## missing O atom near the interface of amorphous SiO₂ with amorphous InGaZnO₄, 4.2 Å into the amorphous InGaZnO4 from interface 1, at a site bonded to 1 Ga + 2 In
HSE06 hybrid DFT results
remark: one site in one model; a metastable level; the glass itself may hold the carrier; not converged with the cell's size; this method missed its lab check; includes rebonding
energy of the vertical 0 → +1 charge transition level measured from the valence band edge of amorphous InGaZnO₄: 0.72 eV
reorganization energy in the final charge state, q = 0 → +1: 1.50 eV
1D configuration coordinate offset ΔQ, charge states +1/0: 16.0 amu^½ Å

## missing O atom near the interface of amorphous HfO₂ with amorphous InGaZnO₄, 5.2 Å into the amorphous InGaZnO4 from interface 2, at a site bonded to 1 Ga + 2 In
HSE06 hybrid DFT results
remark: one site in one model; one charge is only metastable; the glass itself may hold the carrier; includes a wider rearrangement of the stack; not converged with the cell's size; a lower structure may be missing; this method missed its lab check; includes rebonding
energy of the vertical +1 → +2 charge transition level measured from the valence band edge of amorphous InGaZnO₄: 1.50 eV
reorganization energy in the final charge state, q = +1 → +2: 2.07 eV
1D configuration coordinate offset ΔQ, charge states +2/+1: 15.6 amu^½ Å